First-principles data

Calculations on the gas-phase dissociation ZnCl2(OMe2) → ZnCl2 + Me2O with r2SCAN-D4//ωB97X-D3(BJ) (remark: not checked against measurements) yield a bond dissociation energy at 0 K of 0.73 eV.
Calculations on the unimolecular decomposition of SiFClBr(g) to SiFBr(g) and Cl(g) with PBE0-D3(BJ)//ωB97X-D3(BJ) (remark: not checked against measurements) yield a bond dissociation energy at 0 K of 2.93 eV.
Calculations on the gas-phase dissociation BaF → Ba + F with CCSD(T)//ωB97X-D3(BJ) (remark: not checked against measurements) yield a bond dissociation energy at 0 K of 5.88 eV.
With CCSD(T)//ωB97X-D3(BJ), we obtain for the unimolecular decomposition of NClBr2(g) to NClBr(g) and Br(g) (remark: not checked against measurements) a bond dissociation energy at 0 K of 1.11 eV.